Crystal  Case  Theory  Remark  (0/+2) charge transition level below the CBM [eV]  Position of the +2/0 charge-state transition below the conduction band bottom, once each charge state has taken any downhill hop [eV]  ε(+2/0) below the CBM, with both charge states at the same site [eV]
missing oxygen atom in a low-density amorphous InGaZnO$_4$ network of 5.53 g/cm³  mean over 3 sites with 3 In + 1 Ga around the O site  HSE06  a learned potential made the glass; not checked against measurements; the RPA puts such levels lower in energy; some of its traps are shallow in r2SCAN, and may ionise in a larger cell  0.30  0.13  0.30